bulk MgF2 [P42/mnm], etch reaction MgF2(s) + en(g) → MgF2(en)(g) (en = ethylenediamine)
functional: RPBE//r²SCAN+rVV10
remark: only r2SCAN+rVV10 has a lab check's verdict
overall reaction energy, normalized per atom removed: 1.38 eV

reaction NiCp(NO)* → Ni(NO)* + (Cp)* on Al/Ni-terminated NiAl(110) precovered with 12.8 Al per nm², A = 0.94 nm²
functional: rev-vdW-DF2
remark: this method missed its lab check on clean surfaces' barriers; the surface itself rearranges; the clean surface was searched harder than the layer; it binds differently on the clean surface
ΔETS relative to the clean surface (gas-phase reference for both): -2.80 eV

thermal Ir ALD on Ir(111) (Ir(hfac)(CO)2/purge/H2O/purge), doses: 10 Pa for 2 s then 100 Pa for 10 s, with 5 s purges, hfac: hexafluoroacetylacetonate
functional: a mean-field microkinetic model on rev-vdW-DF2 (worse than guessing on published processes)
remark: this model missed its lab check; the model has no sink for the precursor's carbon, so any that stays limits growth; no sign that the precursor is stable; the precursor may go on decomposing, so the real window may end far lower; the film may be impure
maximum deposition temperature within the ALD window, scanned from 50 to 400 °C: 400 °C

HfZrO4 [Pc], Hf-site Mn, polar orthorhombic phase, Hf and Zr in alternate (001) planes, charge +1, spin 2, about C1 symmetry, nucleus: O with 1 Mn at 1.90 Å, 1 Hf at 2.10 Å and 1 Zr at 2.26 Å, 1.9 Å from the atom with the most spin
functional: hybrid DFT (HSE06)
remark: a state with opposed spins is lower; the ground state is unsure
spin-up minus spin-down p occupation in the atom's PAW sphere: 0.125 electrons

cubic Ga3AlP4 [P-43m], Al-site Li, chemically ordered alloy
functional: DD-RSH-CAM
remark: not converged with the cell's size; a charge may not be stable
zero-phonon transition energy for electron capture by the q = -1 defect: 1.72 eV
relaxation energy for electron capture in charge state -1: 0.37 eV
mean phonon energy ħω for electron capture at q = -1: 33 meV
lower bound on the Huang–Rhys factor S for electron capture in charge state -1: 11.3
classical electron capture barrier ΔEb (initial charge -1): 1.21 eV
photoluminescence peak energy for radiative recombination of a conduction-band electron with the defect in charge state -1: 1.35 eV

HfO2(-111) (monoclinic, hydroxylated, terminal OH 2.3/nm², bridging OH 2.3/nm²), band of the symmetric Hf-O stretch of OH bonded to two Hf (mixed with the bend of OH bonded to two Hf; Hf-O stretch of OH bonded to two Hf; 2 modes per cell) at the reacting site after the step O-H* + HfCl4 → O-HfCl3* + HCl, simulation cell of 1.3 nm²
functional: r²SCAN+rVV10
remark: the product may have lower forms
⟨d⟩ of the stretching bonds: 2.116 angstrom
axial component of the bond's Cartesian interatomic force constant: 6.4 eV/Å²

hydrogenated amorphous silicon carbonitride (SiCN:H) with 21% H (modelled as Si46N32C26H28), reaction Si-N + H2 → Si-H + H-N of one molecule with one Si-N bond, at one 1.87 Å bond picked for a low transition state, with the attacked Si bonded to 3 N and 1 C, and the leaving N to 3 Si at angles of 108° and 133° to the bond
functional: rev-vdW-DF2 on r²SCAN+rVV10 geometries
remark: the same calculation in r2SCAN+rVV10 missed its lab check on reaction energies; the glass is a bond-switching model; this glass's gap and easiest reactions may be those of defects
ΔrE relative to the infinitely separated molecule and glass, negative if exoergic: -0.26 eV

Al [Fm-3m], interstitial N next to a vacancy of Al
functional: PBEsol + defect scattering theory
residual resistivity increase per at.% of defects, dilute limit: 4.88 μΩ cm per at.%

rutile SnO2 [P42/mnm], F–Zn defect pair (F_O–Zn_Sn), charge 0, spin 1/2, about Cs symmetry, nucleus: Sn with 6 O at 2.06 to 2.07 Å, 4.81 Å from the atom with the most spin, mean of 2 alike
functional: r²SCAN on HSE06 geometries
remark: the isotropic part lacks core polarization
¹¹⁹Sn isotropic hyperfine parameter: 21.1 MHz
anisotropic ¹¹⁹Sn hyperfine coupling constant b (A∥ = a + 2b): -0.65 MHz

amorphous Ga-Zn mixed oxide with a molar Ga-to-Zn ratio of 1:2, O atom (bonded to 4 Zn; 2.97 Å from the defect) at an O vacancy (charge 0; the missing O was bonded to 1 Ga and 2 Zn; nearest metals Zn at 1.6 Å, Zn at 1.6 Å, Ga at 1.6 Å, Zn at 3.3 Å and Zn at 3.4 Å)
functional: LAK on r²SCAN geometries
remark: such values missed their lab check; a learned potential made the glass
¹⁷O QCC (C_Q): -2.14 MHz

dangling bond on a Ga atom bonded to three N, with F added, near the interface of Si3N4 on the polar orientations of Al0.25Ga0.75N, interface 1: metal-face Al0.25Ga0.75N(0001)/Si3N4, 0.6 Å into Al0.25Ga0.75N
functional: DFT (r2SCAN)
remark: one site in one model; the defect moves or rebonds away from this site; the site was built around H, so may be tight; a lower structure may be missing; the passivant also bonds to other atoms; not checked against measurements
Eb (positive = bound) vs. F_i at 6.0 Å depth in Al0.25Ga0.75N, EF = E_CBM of Al0.25Ga0.75N: 2.25 eV

anatase TiO2 with 4 P for Ti and 1 Ti vacancy in 12 formula units, lowest arrangement found, stress-free, space group P1, the ideal anatase cell's axes a ≤ b, single domain at 0 K and fixed strain
functional: DFT (LDA)
remark: the same calculation in r2SCAN+rVV10 missed its lab check; the anatase cell is partly reconstructed
smallest principal component of the static permittivity tensor: 15.2
middle principal value of the diagonalised static permittivity tensor: 18.9
largest principal static dielectric constant: 25.2

clean Ge(001)-(2×1) apart from the reaction site, reaction Al(CH3)2* → AlCH3* + CH3* (decomposition of an adsorbed fragment; the group's CH3 moves to a surface Ge atom that is three or more bonds from its site, and its Al atom bonds to a surface Ge atom that is two bonds from its site) at the two atoms of one dimer (Ge-Al(CH3)2 and Ge-CH3), surface supercell of 2.56 nm²
functional: r²SCAN+rVV10
remark: this method missed its lab check on barriers; a state with two lone dangling bonds may have a lower, spin-polarized form
ΔE‡: 0.53 eV
reverse barrier: 0.74 eV

bare W(110), ordered monolayer of the carboxylic acid C7HF5O2 (R-COOH → RCOO* + ½ H2, R = pentafluorophenyl), 2.83 molecules per nm², 1 per cell
functional: rev-vdW-DF2
remark: this kind of calculation missed its lab check; such changes were mostly too negative; a carboxylate has bent over, and binds through its carbon too
WF shift vs. uncoated substrate: 0.09 eV

cubic WN [Pm-3m], Mg in an interstitial position
functional: PBEsol on r²SCAN geometries
remark: not checked against measurements
E_sol(Mg) vs. bulk Mg: -1.14 eV

amorphous In-Zn mixed oxide with a molar In-to-Zn ratio of 2:1, H atom (neighbours Zn at 1.80 Å (which has 3 O), In at 1.92 Å (4 O), Zn at 2.15 Å (4 O); nearest O at 2.60 and 2.73 Å) at an O vacancy holding one H (charge -1; as H on metal; the missing O was bonded to 2 In and 2 Zn; nearest metals Zn at 1.8 Å, In at 1.8 Å, Zn at 2.3 Å, In at 2.3 Å and Zn at 3.3 Å)
functional: DFT (r2SCAN)
remark: such values missed their lab check, which had only other elements; a learned potential made the glass; the structure isn't a minimum in HSE06; it may ionize in a larger cell; metals trap two of the electrons, and in HSE06 such forms are almost never as stable as charge +1
²H quadrupole coupling constant C_Q: 0.049 MHz
asymmetry parameter of the nuclear quadrupole interaction: 0.44